Computed values

θ-Al2O3 (C2/m), Hf on Al's site next to Si on Al's site, charge +1, spin 1/2, on the Al site with 4 O at a mean 1.77 Å and the Al site with 6 O at a mean 1.93 Å, about Cs symmetry, nucleus: Al with 6 O at 1.81 to 2.00 Å, 3.05 Å from the atom with the most spin, mean of 2 alike by r²SCAN on HSE06 geometries (remark: this charge is never the stable one; the isotropic part lacks core polarization) => isotropic hyperfine parameter a for ²⁷Al 66.6 MHz, axial part b of the aluminum-27 hyperfine interaction (A∥ = A_iso + 2b) 1.75 MHz
atomic oxygen adsorbed on the Si–Ti-terminated (0001) surface of Ti5Si3, weakest-bound of 2 O_ads per cell (4.2 nm⁻²), lowest-energy site, the rest coadsorbed by rev-vdW-DF2 => O height above the topmost atoms of the clean surface 0.65 Å, O–Si nearest-neighbour distance 1.72 Å, O–Ti nearest-neighbour distance 1.92 Å, d(O–O) to the nearest other atom of the adlayer 3.36 Å, partial charge on O from Bader analysis -1.39 e
gas-phase reaction e + Mo(C4H6)(CO)2 → CO⁺ + Mo(C4H6)(CO) + 2e, ligand: butadiene by CCSD(T)//ωB97X-D3(BJ) (remark: not checked against measurements) => thermodynamic threshold (T = 0 K) 15.83 eV
amorphous In-Ga-Zn oxide (In:Ga:Zn = 5:1:3), O atom (neighbours Zn at 1.92 Å (which has 4 O), In at 2.06 Å (5 O), In at 2.18 Å (5 O), In at 2.59 Å (4 O); 3.6 Å from the defect) at an O vacancy (charge 0; the missing O was bonded to 2 In, 1 Ga and 1 Zn; nearest metals In at 1.7 Å, In at 1.9 Å, Zn at 2.6 Å, Ga at 3.2 Å and Ga at 3.3 Å) by LAK on r²SCAN geometries (remark: such values missed their lab check; a learned potential made the glass) => ¹⁷O quadrupole coupling C_Q (eQV_zz/h) 2.78 MHz, η (EFG) 0.33